{"formula": "Au4 Ba1 Ca1 Si4", "sg": "No. 65", "xc": "r2SCAN", "electronic DOS in a window of about ±0.2 eV centered on the Fermi energy [states/eV per atom]": 0.329}
{"formula": "Nb5 Ta3", "sg": "No. 123", "xc": "r2SCAN", "electronic DOS in a window of about ±0.2 eV centered on the Fermi energy [states/eV per atom]": 1.441}